Calculated properties

Pt4AgCu5 (P4/mmm) was studied in EAM (force field), where its stiffness matrix element C44 equals 75.43 GPa, its Hill-averaged Poisson ratio equals 0.363, its polycrystalline P-wave velocity equals 3.911 km/s, its speed of sound (shear waves, polycrystal) equals 1.816 km/s and its Debye temperature from elastic wave velocities equals 257.9 K. Within HSE06, the trigonal Cd3 Mg1 S3 Se1 (11-20) surface (P3m1, #156) (4.1-Å-thick slab) is found to have a theoretical min. direct gap of 3.482 eV. D1a TiCu4 was studied in LDA (VWN), where its theoretical band gap Eg equals 0.00 eV. Cu substituting for Ga in YRhInGa4 (P4/mmm) (1 in 16) was studied in GGA-PBEsol, where its ΔE_sub equals 0.69 eV. the tetragonal Ag1 Pd1 Si2 Sr1 (100) surface (I-4m2, #119) (8.7-Å-thick slab) was studied in HSE06, where its density of electronic states g(E) within roughly 0.2 eV on either side of the Fermi level equals 0.426 states/eV per atom. the hexagonal Ir1 Rh1 Si2 Zn4 (11-20) surface (P-6m2, #187) (10.1-Å-thick slab) was studied in GGA-PBEsol (remark: doubtful: the cell's symmetry or starting geometry may have kept it from a lower structure), where its surface formation energy equals 1.68 J m⁻². rhombohedral Al2 Co3 Ga2 (R-3m, #166) was studied in SevenNet-0 (machine-learned potential), where its average volume per atom equals 13.0 Å3/atom. Within GGA-PBEsol, a thin (001)-oriented layer of Ir2 Y5 (approximately 7 Å thick, with Ru on the outermost Ir sites) is found to have a work function of 3.27 eV. Within SevenNet-0 (machine-learned potential), a neutral F interstitial defect in monoclinic In1 P1 Rb1 (C2/m, #12) (36-atom simulation cell, with respect to the elemental phases) is found to have a formation enthalpy of -3.61 eV. A neutral vacancy on the Zn sublattice in tetragonal Al1 Ca4 Zn1 (P4/mmm, #123) (24-atom simulation cell, with respect to the elemental phases) was studied in HSE06 (remark: doubtful: it includes the strain energy of another functional's geometry), where its formation enthalpy equals 0.99 eV. Within MS1, the (11-20) surface of YNbN2 (P63/mmc) (7.9 Å film) is found to have a density of electronic states g(E) within roughly 0.2 eV on either side of the Fermi level of 0.359 states/eV per atom. Within PBEsol+DMFT, a sheet of NiCuS4 (C2/c) (2 layers) is found to have a maximum long-time d-shell magnetic moment in the paramagnetic phase of 0.338 μ_B, a largest instantaneous d-shell magnetic moment of 1.107 μ_B and a quasiparticle mass renormalisation of 1.430.